RuCuZn<sub>2</sub>(10-10) (space group R-3m), 7.7 Å thick film / r2SCAN / density of states within about 0.2 eV of the Fermi level: 0.575 states/eV per atom
HgCd<sub>2</sub> (space group I4/mmm) / TASK / density of states within about 0.2 eV of the Fermi level: 0.257 states/eV per atom / mean Fermi velocity: 13.68 10⁵ m/s
Mg3Y3IrZn2 (space group P-62m), (10-10) surface, 6.2 Å film / PBEsol / density of states within about 0.2 eV of the Fermi level: 1.065 states/eV per atom
TiNb<sub>2</sub>Ru<sub>3</sub> (space group P4/mmm) / OFR2 / density of states within about 0.2 eV of the Fermi level: 0.994 states/eV per atom
Pt3Ag2, (0001) film, about 12 Å thick, with Ni for the outermost Pt / HSE12s (remark: doubtful: the run may have ended in a false, metastable or unconverged electronic or spin state) / density of states within about 0.2 eV of the Fermi level: 0.286 states/eV per atom / spin polarisation near the Fermi level: -2.19 % / largest spin moment on one atom: 1.000 μB
CoPd(11-20) (space group P-6m2), 4.0 Å thick film / r2SCAN / density of states within about 0.2 eV of the Fermi level: 0.897 states/eV per atom / largest spin moment on one atom: 2.320 μB
Ni<sub>3</sub>Cu<sub>2</sub>Ga(11-20) (space group P-3m1), 7.9 Å thick film / PBEsol / density of states within about 0.2 eV of the Fermi level: 0.527 states/eV per atom
TaNb<sub>2</sub>Mn<sub>3</sub>(110) (space group P4/mmm), 4.3 Å thick film / r2SCAN / density of states within about 0.2 eV of the Fermi level: 0.909 states/eV per atom / spin polarisation near the Fermi level: -29.65 % / largest spin moment on one atom: 3.084 μB
Ge2C (space group I41/amd) / rMS-RPBEl / density of states within about 0.2 eV of the Fermi level: 0.114 states/eV per atom
Zr<sub>2</sub>PtGe<sub>2</sub> (space group P4/mbm) / BEEF-vdW / density of states within about 0.2 eV of the Fermi level: 0.509 states/eV per atom
Co2PtNi3Al6 (space group P2/m), (100) surface, 12.2 Å film / HSE06 / density of states within about 0.2 eV of the Fermi level: 0.252 states/eV per atom / spin polarisation near the Fermi level: -2.77 % / largest spin moment on one atom: 1.740 μB
Ir4CuGa3 (space group I4/mmm) / PBEsol / density of states within about 0.2 eV of the Fermi level: 0.318 states/eV per atom / shear modulus (Hill average): 99.86 GPa / Young's modulus (Hill average): 264.8 GPa / elastic constant C11: 402.2 GPa / elastic constant C12: 156.1 GPa / elastic constant C13: 201.8 GPa
PdAu<sub>2</sub> (space group R-3m) / BEEF-vdW / density of states within about 0.2 eV of the Fermi level: 0.425 states/eV per atom
BaFeCoP<sub>2</sub>(100) (space group I-4m2), 3.7 Å thick film / HSE06 / density of states within about 0.2 eV of the Fermi level: 0.135 states/eV per atom / spin polarisation near the Fermi level: 91.55 % / largest spin moment on one atom: 2.938 μB
Zr<sub>3</sub>NbBi, (001) film, thickness: approx. 11 Å, indexing: ordered cell / PBEsol / density of states within about 0.2 eV of the Fermi level: 1.301 states/eV per atom
Sr<sub>2</sub>Pd(100) (space group I4/mcm), 3.7 Å thick film / r2SCAN / density of states within about 0.2 eV of the Fermi level: 0.556 states/eV per atom